band alignment (HSE06, as a correction to r²SCAN) run on NdCrO3 [Pnma], (121) surface (remark: 4f levels left out) finished: barrier for electrons from InP by HSE06 = 2.10 eV, barrier for holes from InP by HSE06 = 0.95 eV, limiting barrier from InP by HSE06 at the most stable face = 0.95 eV
r²SCAN+rVV10 run on Er2MgTe4 [Fd-3m, no. 227] (remark: 4f moments left out) finished: net magnetic moment = 0.0 μB/atom
r²SCAN+rVV10 run on LaTe3 [Cmcm, no. 63] finished: shear modulus = 24 GPa, Young's modulus = 60 GPa
r2SCAN run on Mo4N3 [Imm2, no. 44], C_i center finished: binding energy of one added C atom = -1.12 eV, volume that one added C atom takes up = 6.4 Å³, change of the cell's net moment with one C atom added = 0.00 μB
r2SCAN run on Sr6In2O [Fm-3m, no. 225] finished: largest atomic moment = 0.09 μB, magnetisation = 0.05 T, size of the spin polarisation at Fermi level = 28 %
r2SCAN run on Pd5Se2 [C2/c, no. 15], (310)-oriented surface finished: work function = 5.1 eV
r²SCAN+rVV10 run on ZnGaPbSb3 [Imm2] finished: bulk modulus = 48 GPa
r²SCAN+rVV10 run on K2AgNbS4 [Fddd, no. 70] finished: net magnetic moment = 0.0 μB/atom
HSE06 run on Tl2Ti2O5 [C2/m, no. 12] finished: volume = 16 Å³/atom
HSE06 run on GeSb4Se7 [P-3m1] finished: calculated band gap = 0.4 eV
HSE06+D3 run on WO2F2 [Pmc21, no. 26] finished: net magnetic moment = 0.0 μB/atom
PBEsol run on Pd2In [Pnma, no. 62], neutral V_Pd center finished: change of the net moment by a vacancy = 0.00 μB
r2SCAN run on Sc6As5Te [C2/m] finished: net magnetic moment = 0.0 μB/atom
r²SCAN+rVV10 run on Fe2P-type Pt2Ge [P-62m, no. 189] finished: volume = 15 Å³/atom
r2SCAN run on Hf3SnO8 [P2] finished: flatness of the equilibrium shape = 1.101, share of the equilibrium shape on its main form of face = 30 %, sphericity of the equilibrium shape = 0.93
r2SCAN run on Pd7Ag [Fm-3m, no. 225] finished: formation energy = 0.0 eV/atom
r2SCAN run on Ba3Ir2O9 [R-3c] finished: largest atomic moment = 0.95 μB, magnetisation = 0.00 T, lead of parallel spins over the best other order = -80 meV per magnetic atom
r2SCAN run on LuNiRu [Imma, no. 74], (011)-oriented surface, without spin polarization finished: surface energy = 2.0 J/m2
derived from HSE06, and from the study of doping limits (r²SCAN, against HSE06's band edges) run on LiAgGa2S4 [Pc, no. 7] finished: span between the two doping limits = 1.81 eV
PBEsol run on L12 YPd3 [Pm-3m], (110) surface finished: surface energy = 1.8 J/m2
r²SCAN+rVV10 run on Ca4CuGa3 [Pmm2] finished: bulk modulus = 39 GPa
G0W0 from r²SCAN run on antifluorite Mg2Si finished: calculated least direct gap by G0W0 with spin-orbit coupling = 2.67 eV, calculated excess of the least direct gap over the band gap by G0W0 with spin-orbit coupling = 1.90 eV
r2SCAN run on AgBi5Nb4O18 [Cm] finished: formation energy = -2.1 eV/atom
r2SCAN run on Tb2PtZn [P21/m, no. 11], (111)-oriented surface finished: work function = 3.4 eV
r2SCAN run on MgHgTe2 [R3m, no. 160] finished: volume = 35 Å³/atom
r2SCAN run on lithiowodginite (LiTa3O8) finished: depth of the self-trapped electron's level = 0.79 eV, electron self-trapping energy = 0.16 eV, depth of the level of an electron self-trapped on Ta = 0.79 eV
a search for surface states (r²SCAN) run on Ba2ZnSb2 [Ibam, no. 72] finished: calculated reach of empty surface states into the gap = 0.00 eV, calculated reach of filled surface states into the gap = 0.02 eV, calculated part of the gap that surface states fill = 0.02 eV
r²SCAN+U run on LaCoO3 [C2/c, no. 15] finished: density = 6.88 g/cm³; vs expt.: LaCoO3 (R-3c): density = 7280 kg/m³ (298 K, from lattice constants)
r2SCAN run on LaMg3Rh [P21/m, no. 11], (011)-oriented surface finished: surface energy = 0.8 J/m2
r²SCAN+rVV10 run on CsGaP [Immm] finished: shear modulus = 15 GPa, Young's modulus = 37 GPa
r2SCAN run on Tm5Pt3 [P63/mcm] finished: density = 13.18 g/cm³, energy above competing phases = 32 meV/atom, states at Fermi level = 0.80 per eV per atom
r²SCAN, against HSE06's band edges run on 6H-SiC [P63mc], Mn on Si's site finished: defect's donor level, below the conduction-band bottom = 1.43 eV, defect's acceptor level, above the valence-band top = 1.96 eV, defect's deepest level, from the nearer band edge = 1.43 eV, peak of the defect's emission = 1.17 eV, defect's classical barrier to capture = 1.09 eV